Calculated properties

## Cs6Au3Bi (C2/m)
PBE results
ρ_calc: 3.87 g/cm^3
formation energy with respect to competing phases: 39 meV per atom
cohesive energy: 1.89 eV atom⁻¹